Computed values

| compound | symmetry | case | theory | work function Φ [eV] |
|---|---|---|---|---|
| MoN3W2 | P-6m2 | (11-20) face, 8.5 Å film | r²SCAN | 4.47 |
| CrSb (chromium antimonide) | - | (10-10)-oriented slab, about 10 Å thick, with As for the outermost Sb | GGA-PBEsol | 4.75 |